Within r2SCANh, anti-Ruddlesden-Popper OSb2Sr4 is found to have a calculated minimum direct band gap of 1.959 eV.
Within PBEsol, AgH2LiO2 [Pm] is found to have a V/N of 10.2 Å3/atom.